First-principles data

TiTaCu₂ (P6̄m2) by PET-OMAD-S (machine-learned potential) (remark: without LO-TO splitting) => highest zone-center phonon 234 cm-1
Sr₂GeO₄ (Fddd) by rigid-ion Morse (force field) => volume 16.6 Å³/atom
HfTiSnS₆ (R3) by rVV10 => formation energy -1.15 eV/atom
Li2CuGaF6 (C2/m) by r2SCAN meta-GGA => static dielectric constant 15.3
VCoSi (F-43m), +1.6% biaxial strain in the (001) plane by r2SCAN meta-GGA => calculated smallest direct gap 1.206 eV
Zr₃ON (R32) by DFT-LDA (remark: doubtful: it includes the strain energy of another functional's geometry) => formation energy -2.25 eV/atom
Hf8CuRuRh2 (I4/mmm) by SOGGA11 => density of states within about 0.4 eV of the Fermi level 0.840 states/eV per atom
MgCdRh₂Ge (Cm) by N12 => density of states within about 0.4 eV of the Fermi level 0.437 states/eV per atom, energy of mixing from Mg2Rh2Ge and Cd2Rh2Ge in the Immm structure -0.767 meV/atom